DFT results

CHGNet 0.3.0+D3(BJ) (machine-learned potential) run on BeTe (F-43m), -0.5% uniaxial strain along [111] finished: energy relative to the unstrained cell = 0.200 meV/atom, uniaxial stress, positive in tension = -0.571 GPa
GGA-PBE run on B₂NAs (P4̄m2), +1% biaxial strain in the (100) plane finished: energy relative to the unstrained cell = 2.929 meV/atom, mean in-plane stress, positive in tension = 4.791 GPa